Formula & Space group & Theory & Remark & Smallest separation between any bismuth atom and another atom [Å] \\
\hline
Ti2BiNaO6 & R3 & r2SCAN & doubtful & 2.311 \\
BiHgO2 & C2/m & PBE+D3(BJ) & - & 2.212 \\